Calculated properties

orthorhombic Ru3VY2 in Cmmm by DFT-r2SCAN => density of states at the Fermi level 0.32 per eV per atom
cubic RhRuP in F-43m by DFT-r2SCAN => formation energy per atom -0.60 eV/atom
triclinic MoOSeCl7 in P-1 by DFT-HSE06 => magnitude of the largest Mo magnetic moment within atomic spheres 0.37 Bohr magnetons
triclinic MoCuF6 in P-1 by r2SCAN+U => Mo quadrupolar coupling constant CQ (absolute value) 5.76 MHz, highest-frequency Mo NQR line 1.58 MHz
tetragonal PdK2Cl4F2 in I4/mmm by r2SCAN shifted to the HSE06 gap => n(E ⊥ c) at 589 nm 2.10, nc(589 nm) 1.74
orthorhombic Fe4ZrHf2Si4 in Immm by DFT-r2SCAN => orbital-resolved DOS at EF for Hf 5d (eV⁻¹ per Hf atom) 0.42, orbital-resolved DOS at EF for Zr 4d (eV⁻¹ per Zr atom) 0.56, orbital-resolved DOS at EF for Fe 3d (eV⁻¹ per Fe atom) 0.66, orbital-resolved DOS at EF for Si 3p (eV⁻¹ per Si atom) 0.13
Ca2Rh4GeP3 in P-4m2 by DFT-r2SCAN => reflectivity at 450 nm 42 %, reflectivity at 550 nm 52 %, reflectivity at 633 nm 57 %, reflectivity at 650 nm 57 %
monoclinic OsGd2NaO6 in P2_1/c by DFT-r2SCAN => occupation n_2p per O atom 4.9, centroid of the occupied O 2p PDOS (E_VBM = 0) -3.47 eV
monoclinic Al2RaCl8 in P2/c by r2SCAN+rVV10 => NN Al–Cl separation 2.14 Å, NN Ra–Cl separation 3.23 Å
MgCo4Si6 in I-42m by DFT-r2SCAN => L* 71, a* value 1, CIELAB b* (+ yellow, − blue) -2, C*ab 2
orthorhombic Ga4NiMg in Cmcm by DFT-r2SCAN => absorption cross section per unit volume of a small sphere in water from 400 to 700 nm 9.5 μm²/μm³, absorption cross section per unit volume of a small sphere in water from 700 to 1350 nm 3.1 μm²/μm³
tetragonal Rb5Br4F in I4 by DFT-HSE06 => computed bandgap 5.48 eV
Ba3SrPd2 in C2/m by r2SCAN+rVV10 => orbital-resolved DOS at EF for Ba 5d (eV⁻¹ per Ba atom) 0.48, orbital-resolved DOS at EF for Sr 4d (eV⁻¹ per Sr atom) 0.32, orbital-resolved DOS at EF for Pd 4d (eV⁻¹ per Pd atom) 0.027
monoclinic PuCs2O2Br4 in C2/m by r2SCAN+rVV10 => valence band effective density of states Nv at 300 K 4.1e+19 cm^-3, separation of the two highest valence bands in the VBM spin channel 0.32 eV, separation of the valence-band edges of the two spin channels 0.23 eV
trigonal Rb2FrH3 in P-3m1 by r2SCAN+rVV10 => valence-band hole effective mass within the ab plane 1.2 m_e, hole effective mass along the c axis 0.51 m_e
Ag2AsPS4 in P1 by r2SCAN+rVV10 shifted to the HSE06 gap => refractive index at 589 nm for light polarized at 49° to a 2.63, refractive index (589 nm, 23° from c) 2.87, refractive index at 589 nm for light polarized at 46° to a 2.98
hexagonal Sc3ZnN2 in P6_3/mmc by DFT-r2SCAN => N quadrupolar coupling constant CQ (absolute value) 0.135 MHz, highest-frequency N NQR line 0.101 MHz
hexagonal Er5Si3 in P6_3/mcm by DFT-r2SCAN (remark: metallic, and in good metals electrons carry most of the heat) => electronic thermal conductivity LσT at 300 K (Wiedemann–Franz) 6.7 W m⁻¹ K⁻¹, B/G ratio 1.31, longitudinal sound velocity vL 4.47 km/s, transverse sound velocity 2.75 km/s, average acoustic velocity 3.03 km/s, Debye temperature TD 315 K, κ_min 0.68 W m⁻¹ K⁻¹
Mn3NiAl4 in Pmmm by DFT-r2SCAN => occupation n_3d per Mn atom 5.9, barycentre of the filled part of the Mn 3d band referenced to the Fermi energy -2.43 eV, occupation n_3d per Ni atom 8.9, barycentre of the filled part of the Ni 3d band referenced to the Fermi energy -2.21 eV, occupation n_3p per Al atom 2.4, barycentre of the filled part of the Al 3p band referenced to the Fermi energy -3.95 eV
Y6PtAs2Se3 in C2/m by DFT-r2SCAN => Re(ε) at 633 nm 2.5, optical dielectric constant (imaginary part, 633 nm) 4.9
VW2Si6 in C222 by DFT-r2SCAN => Re(ε) at 633 nm 24, optical dielectric constant (imaginary part, 633 nm) 27
orthorhombic Sr3GeAs4 in Pnma by r2SCAN+rVV10 => electron effective mass mn* (density of states) 2.0 m_e, effective conduction band density of states (300 K) 7.2e+19 cm^-3, energy separation to the next conduction band 0.00 eV, valence-band hole effective mass 0.34 m_e, hole DOS mass mdh 0.81 m_e, valence band effective density of states Nv at 300 K 1.8e+19 cm^-3
hexagonal GaCrTiC in P-6m2 by DFT-r2SCAN => resistivity × MFP, worst axis 78.9 ×10⁻¹⁶ Ω m², transport spin polarisation -53 %
Ba2Ti7O16 in R-3 by DFT-r2SCAN => bulk modulus 202 GPa
orthorhombic Au2Mg in Cmcm by DFT-r2SCAN => NN Mg–Au separation 2.82 Å, nearest-neighbour Au–Au distance 2.83 Å
La4GeAsI2 in P2/m by r2SCAN+rVV10 => occupation n_5d per La atom 2.2, barycentre of the filled part of the La 5d band referenced to the Fermi energy -2.45 eV, occupation n_4f per La atom 0.1, barycentre of the filled part of the La 4f band referenced to the Fermi energy -2.04 eV, occupation n_4s per Ge atom 1.3, barycentre of the filled part of the Ge 4s band referenced to the Fermi energy -7.87 eV
orthorhombic InCu2La2 in Pbam by DFT-r2SCAN => orbital-resolved DOS at EF for La 5d (eV⁻¹ per La atom) 1.09, orbital-resolved DOS at EF for La 4f (eV⁻¹ per La atom) 0.13, orbital-resolved DOS at EF for Cu 3d (eV⁻¹ per Cu atom) 0.076, orbital-resolved DOS at EF for In 5s (eV⁻¹ per In atom) 0.037, orbital-resolved DOS at EF for In 5p (eV⁻¹ per In atom) 0.69
hexagonal K3Sb7O9S3 in P6_3 by DFT-r2SCAN => electron effective mass mn* (density of states) 2.5 m_e, effective conduction band density of states (300 K) 9.9e+19 cm^-3, energy separation to the next conduction band 0.05 eV, valence-band hole effective mass 5.3 m_e, hole DOS mass mdh 5.1 m_e, valence band effective density of states Nv at 300 K 2.9e+20 cm^-3
monoclinic ThLi2K2O4 in C2/m by DFT-HSE06 => computed bandgap 5.09 eV
rhombohedral CdK4As2 in R-3m by DFT-HSE06 => computed Eg^dir 1.38 eV, computed Eg (with SOC) 1.28 eV
Sr2(CN2)Br2 in C2/m by DFT-r2SCAN => formation energy per atom -1.63 eV/atom
orthorhombic RhZrSc2 in Imm2 by DFT-r2SCAN => plasma frequency ωp 3.98 eV, RMS Fermi velocity 3.90 ×10⁵ m/s, product of resistivity and mean free path 13.3 ×10⁻¹⁶ Ω m², minimum plasma frequency 3.14 eV, plasma frequency along the direction where it is highest 5.04 eV, best-axis ρλ 9.30 ×10⁻¹⁶ Ω m²